Simulation summary

Crystal; Space group; System; Functional; Remark; Result
Co11Pd3; P3m1; -; LDA (VWN); -; "density of states N(E) averaged over approximately EF ± 0.4 eV 1.011 states/eV per atom; spin polarisation near the Fermi level -48.32 %; largest on-site spin moment 1.751 μ_B"
V5S8; C2/m; Br dopant on a S site (Br_S) (site 2 of 3), substitution level 1/16; DFT-PBEsol; doubtful: the moment doesn't fit the electron count, so bands are partly filled on this k-mesh; "density of states N(E) averaged over approximately EF ± 0.4 eV 0.638 states/eV per atom; spin polarisation near the Fermi level 19.86 %; net spin magnetization integrated over the cell 3.421 μ_B; largest on-site spin moment 1.462 μ_B"
BaSrZn2Sn2; P-3m1; neutral Zn on the Sn site (Zn_Sn), supercell size: 24 atoms; hybrid DFT (HSE06); -; density of states N(E) averaged over approximately EF ± 0.4 eV 0.276 states/eV per atom
MgNiSi; P4/nmm; -; DFT (r2SCAN); -; density of states N(E) averaged over approximately EF ± 0.4 eV 0.497 states/eV per atom
Sc4Ir2In; C2/m; -; DFT-PBEsol; -; density of states N(E) averaged over approximately EF ± 0.4 eV 0.606 states/eV per atom
Ti2N; P-3m1; O dopant on a N site (O_N), substitution level 1/9; DFT-PBEsol; -; density of states N(E) averaged over approximately EF ± 0.4 eV 0.797 states/eV per atom
Rb2TiF5; P4/mmm; Br dopant on a F site (Br_F) (2-fold site), substitution level 1/20; DFT-PBEsol; -; "density of states N(E) averaged over approximately EF ± 0.4 eV 0.338 states/eV per atom; spin polarisation near the Fermi level 98.96 %; net spin magnetization integrated over the cell 4 μ_B; largest on-site spin moment 0.792 μ_B"
Sr2Pd4Zn3Al; P-4m2; -; DFT (r2SCAN); -; density of states N(E) averaged over approximately EF ± 0.4 eV 0.356 states/eV per atom